the gas-phase protolysis SiHCl(NH2)2 + NH3 → SiH(NH2)3 + HCl / ωB97M-V//ωB97X-D3(BJ) (remark: this method missed its lab check on activation energies) / enthalpy change at 298 K from the separated reactants to the singlet activated complex of step 2 of 2: 9.5 kJ/mol
zircon-type hafnium silicate, Sb_{Hf}, overall spin moment 0 μB when the defect charge is -3, 1 μB when it is -4 / DD-r²SCAN (remark: one charge is never the lowest (negative U); such barriers missed their lab check, and real ones can be far lower) / classical thermal barrier for electron capture from the 1D configuration-coordinate model, starting charge state -3: 0.01 eV / Marcus barrier for conduction-band electron capture by the -3 charge state: 0.02 eV